## ZrO2:Mg,Nb (6.25 and 12.5 cat%, respectively) in the monoclinic P21/c phase, stress-free, Zr26Nb4Mg2O64 SQS supercell, one configuration
PBEsol results
remark: not checked against measurements
mean high-frequency relative permittivity: 5.41

## t-phase HfO2 (space group P42/nmc) with 12.5 cation% Al and 6.25 cation% W, stress-free, Hf26Al4W2O64 SQS supercell, one configuration
PBEsol results
remark: not checked against measurements; the tetragonal cell is distorted, and is tetragonal only on average
mean high-frequency relative permittivity: 5.06

## polar Pca2₁ phase of Hf0.25Zr0.75O2 with 12.5 cat.% Al and compensating vacancies on 3.12% of O sites, stress-free, Zr21Hf7Al4O62 SQS supercell, one configuration
LDA results
remark: not checked against measurements; a more distorted form of the stress-free polar phase is lower
mean high-frequency relative permittivity: 5.15

## t-phase Hf0.5Zr0.5O2 (space group P42/nmc) with 6.25 cation% Mg and 12.5 cation% Ta, stress-free, Hf13Zr13Ta4Mg2O64 SQS supercell, one configuration
LDA results
remark: not checked against measurements; the tetragonal cell is distorted, and is tetragonal only on average
mean high-frequency relative permittivity: 5.38

## P21/c ZrO2 with 12.5% of the cations replaced by Eu, charge-balanced by O vacancies at 3.12% site concentration, stress-free, Zr28Eu4O62 SQS supercell, one configuration
r2SCAN results
remark: not checked against measurements
mean high-frequency relative permittivity: 4.72

## monoclinic (P21/c) HfO2 with S on 6.25% of the anion sites, stress-free, Hf32O60S4 cell
LDA results
remark: not checked against measurements
mean high-frequency relative permittivity: 5.52

## Sc,Cl-codoped t-Hf0.5Zr0.5O2 (P42/nmc) with 6.25% Sc on the cation sublattice and 3.12% Cl on the anion sublattice, stress-free, Hf15Zr15Sc2O62Cl2 SQS supercell, one configuration
HSE06 results
remark: not checked against measurements; the tetragonal cell is distorted, and is tetragonal only on average
mean high-frequency relative permittivity: 4.52

## polar orthorhombic (Pca21) HfO2 with Mg on 3.12% of the cation sites and W on 3.12% of the cation sites, stress-free, Hf30MgWO64 SQS supercell, one configuration
HSE06 results
remark: not checked against measurements
mean high-frequency relative permittivity: 4.44